Calculated properties

4H-carborundum, (O_C–Ti_Si) defect complex, 4H polytype, charge +1, spin 1/2, on the hexagonal site of C and the quasi-cubic site of Si, about Cs symmetry, nucleus: Si with 4 C at 1.86 to 1.91 Å, 3.24 Å from the atom with the most spin
functional: PBEsol on HSE06 geometries
net spin within the atom's Voronoi cell: 0.016 electrons

polar orthorhombic hafnium dioxide in Pca2₁, (Y_Hf–V_O) defect complex, charge +2, spin 1/2, on the O site with 3 Hf at a mean 2.10 Å, about C1 symmetry, nucleus: Hf with 7 O at 2.01 to 2.25 Å, 3.09 Å from the atom with the most spin
functional: PBEsol on HSE06 geometries
remark: the electron may be partly the host's own
net spin within the atom's Voronoi cell: -0.005 electrons

HfZrO₄ (hafnium zirconate) in Pc, (C_O–W_Hf) defect complex, polar orthorhombic phase, Hf and Zr in alternate (001) planes, charge +1, spin 1/2, on the O site with 2 Hf and 1 Zr at a mean 2.11 Å, about C1 symmetry, nucleus: Hf with 6 O at 2.03 to 2.23 Å and 1 C at 2.36 Å, 2.36 Å from the atom with the most spin
functional: PBEsol on HSE06 geometries
remark: this charge is never the stable one
net spin within the atom's Voronoi cell: -0.002 electrons

monoclinic zirconium oxide in P2₁/c, Ag_Zr, charge -2, spin 1/2, about C1 symmetry, nucleus: Ag with 4 O at 2.07 to 2.21 Å, part of the defect and with the most spin
functional: PBEsol on HSE06 geometries
net spin within the atom's Voronoi cell: 0.444 electrons